compound & functional & remark & migration barrier of the pair of substitutional Cl and a vacancy on Cu sites (along [-111]) [eV] & migration barrier of the pair of substitutional Cl and a vacancy on Cu sites (along [1-45]) [eV] \\
\hline
Cl diffusion along the Σ7 (321)[-111] symmetric tilt grain boundary in fcc Cu & RPBE & the same calculation in r2SCAN missed its lab check & 0.87 & 0.87 \\